DFT-r2SCAN predicts that Zr6CoSb2 [P-62m] has a shear modulus of 71 GPa and a Young's modulus of 178 GPa.
DFT-r2SCAN predicts that BaLa2Sc2O7 [P42/mnm] has a volume of 14.6 Å³/atom.